Simulation summary

r2SCAN meta-GGA predicts that O on S's site next to O on S's site in 2H-MoS2 (P63/mmc) (2H polytype, at the measured lattice, charge 0, D3h symmetry, atom: one of the defect's two O, with 3 Mo and 1 O as neighbours) has an Einstein frequency along the stiffest axis (all other atoms fixed) of 575 cm-1, a middle principal Einstein frequency of the atom with the rest of the lattice held fixed of 453 cm-1 and a ν̃_E (softest axis, all other atoms fixed) of 451 cm-1.
PBEsol ΔSCF on r²SCAN+rVV10 geometries gives a surface Cu atom (bonded to 9 Cu, and to Cl and Al of the adsorbate; 0.1 Å above the adsorbate-free surface's top heavy atom; one of 2 alike) beside intact adsorbed AlMeCl2 on bare Cu(111) (coverage 1.14 per nm²) (remark: its lab check passed, but had no case like this) an EB(Cu 2p3/2) (EF = 0, calibrated to one experimental line) of 932.71 eV and an EB(Cu 2p3/2) − EB(substrate Cu 2p3/2) of -0.10 eV.
LAK on r²SCAN geometries predicts that an In atom (bonded to 5 O and 1 H; to 5 O without the defect; 2.18 Å from the defect) at interstitial H (charge -1; as H on metal; nearest metals Ga at 1.7 Å, Zn at 2.2 Å, In at 2.2 Å, Zn at 2.8 Å and In at 3.1 Å) in amorphous In-Ga-Zn oxide (In:Ga:Zn = 1:1:2) (remark: such values missed their lab check, which had only other elements; a learned potential made the glass; usually not the lowest form at this charge) has a ¹¹⁵In quadrupole coupling C_Q (eQV_zz/h) of -176 MHz.
harmonic transition-state theory on r²SCAN+rVV10//rev-vdW-DF2 gives the reaction W(C2H5)Br4* + H* → WBr4* + C2H6* on W(110) (remark: the same calculation in rev-vdW-DF2 missed its lab check on barriers; only an estimate, as no saddle converged; a reactant or product has no intact minimum) a log10 of the reverse rate coefficient in s⁻¹ per surface site at 300 °C, for unit coverages of the reacting species of -0.7.
r2SCAN meta-GGA gives an O atom (bonded to 1 In and 2 Ga at 1.81 to 2.33 Å) in amorphous oxide with a metal composition of In:Ga:Zn = 2:1:2 (defect-free, quenched sample 5) (remark: such values missed their lab check; a learned potential made the glass) a C_Q(¹⁷O) of 5.31 MHz and a η (EFG) of 0.48.
PBEsol on r²SCAN geometries predicts that an extra Ga atom in amorphous TaB2 (relaxed from the largest voids, mean over sites) (remark: not checked against measurements; a learned potential made the glass; an estimate, as the glass settled further at some sites) has an insertion energy relative to bulk Ga of 1.16 eV.
r²SCAN on HSE06 geometries gives the lutetium–carbon complex (LuHf–CO) in monoclinic hafnium dioxide (#14) (charge +2, spin 1/2, on the O site with 3 Hf at a mean 2.08 Å, about C1 symmetry, nucleus: Hf with 6 O at 2.03 to 2.28 Å and 1 C at 2.50 Å, 2.5 Å from the atom with the most spin) a local spin population from Voronoi analysis of 0.051 electrons.
RPBE gives H solute diffusion in the bcc Nb lattice (remark: the same calculation in r2SCAN missed its lab check) a substitutional hydrogen energy relative to the most stable hydrogen state there of 2.34 eV and a relative stability of the H interstitial (energy above the lowest-energy H state there) of 0.00 eV.